r2SCAN ΔSCF on r2SCAN+rVV10 geometries run on pristine α-Al2O3(0001), surface Al atom (bonded to 3 O, and to I of the adsorbate; 0.3 Å above the adsorbate-free surface's top heavy atom) beside intact adsorbed SiH2I2, coverage 0.73 × 10¹⁴ cm⁻² (remark: its lab check passed, but had no case like this; at best metastable, as a reacted form is lower) finished: core-level Al 2p3/2 binding-energy shift (relative to the substrate's own line) = 0.14 eV, initial-state part of the Al 2p3/2 shift (relative to the substrate's own line) = 0.03 eV, final-state (screening) part of the Al 2p3/2 shift (relative to the substrate's own line) = 0.11 eV